H interstitial in amorphous In-Ga-Zn-O (In:Ga:Zn = 3:1:2), 168-atom sample no. 2, Fermi level at the conduction band minimum, against ½H2 by HSE06 (remark: a learned potential made the glass; not checked against measurements) → formation energy of the energetically most favourable site, charge +1 -1.49 eV, minimum E_form over sites (q = -1, non-hydride structures omitted at q = -1) 0.60 eV
interstitial hydrogen in low-density amorphous InGaZnO4 (4.75 g/cm³), 168-atom sample no. 2, Fermi level at the conduction band minimum, against ½H2 by HSE06 (remark: a learned potential made the glass; not checked against measurements) → formation energy of the energetically most favourable site, charge +1 -1.04 eV, minimum E_form over sites (q = -1, non-hydride structures omitted at q = -1) 0.29 eV
an O vacancy in amorphous In-Ga oxide (In:Ga = 3:1), 180-atom sample no. 5, Fermi level at the conduction band minimum, against ½O2 by r2SCAN (remark: a learned potential made the glass; not checked against measurements; corrected for the glass's own relaxation) → formation energy of the energetically most favourable site, charge +2 1.00 eV
H interstitial in amorphous In-Ga-Zn-O (In:Ga:Zn = 2:3:1), 174-atom sample no. 6, Fermi level at the conduction band minimum, against ½H2 by HSE06 (relaxed in HSE06) (remark: a learned potential made the glass; not checked against measurements; includes a lasting rearrangement of the glass) → lowest formation energy over all sites for a hydroxyl next to two trapped electrons at charge -1 -0.63 eV
an O vacancy in amorphous In-Ga oxide (In:Ga = 1:2), 180-atom sample no. 1, Fermi level at the conduction band minimum, against ½O2 by DD-PBE0 (remark: a learned potential made the glass; not checked against measurements; corrected for the glass's own relaxation) → formation energy of the energetically most favourable site, charge +2 2.96 eV
oxygen vacancy in amorphous Ga–Zn–O (Ga:Zn = 2:1), 168-atom sample no. 8, Fermi level at the conduction band minimum, against ½O2 by HSE06 (remark: a learned potential made the glass; not checked against measurements; corrected for the glass's own relaxation) → formation energy of the energetically most favourable site, charge +2 3.58 eV
an O vacancy in amorphous In-Ga-Zn oxide (In:Ga:Zn = 1:3:2), 168-atom sample no. 6, Fermi level at the conduction band minimum, against ½O2 by HSE06 (relaxed in HSE06) (remark: a learned potential made the glass; not checked against measurements) → formation energy of the energetically most favourable site, charge +2 2.83 eV, formation energy of the energetically most favourable site, charge 0 2.54 eV
oxygen vacancy in amorphous In–Ga–O (In:Ga = 2:1), 180-atom sample no. 7, Fermi level at the conduction band minimum, against ½O2 by HSE06 (relaxed in HSE06) (remark: a learned potential made the glass; not checked against measurements) → formation energy of the energetically most favourable site, charge +2 1.45 eV, formation energy of the energetically most favourable site, charge 0 2.42 eV
H interstitial in amorphous In-Ga-Zn-O (In:Ga:Zn = 3:1:1), 168-atom sample no. 1, Fermi level at the conduction band minimum, against ½H2 by HSE06 (relaxed in HSE06) (remark: a learned potential made the glass; not checked against measurements; includes a lasting rearrangement of the glass) → lowest formation energy over all sites for a hydroxyl next to two trapped electrons at charge -1 0.01 eV
interstitial H in amorphous Ga-Zn oxide (Ga:Zn = 1:1), 162-atom sample no. 4, Fermi level at the conduction band minimum, against ½H2 by r2SCAN (remark: a learned potential made the glass; not checked against measurements; includes a lasting rearrangement of the glass) → lowest formation energy over all sites for a hydroxyl next to two trapped electrons at charge -1 0.38 eV
H interstitial in amorphous In-Zn-O (In:Zn = 1:2), mean over samples, Fermi level at the conduction band minimum, against ½H2 by r2SCAN (remark: a learned potential made the glass; not checked against measurements) → formation energy of the energetically most favourable site, charge +1 -1.45 eV, minimum E_form over sites (q = -1, non-hydride structures omitted at q = -1) 1.04 eV
oxygen vacancy in amorphous Ga–Zn–O (Ga:Zn = 1:2), mean over samples, Fermi level at the conduction band minimum, against ½O2 by HISS (remark: a learned potential made the glass; not checked against measurements) → formation energy of the energetically most favourable site, charge +2 4.03 eV, formation energy of the energetically most favourable site, charge 0 3.20 eV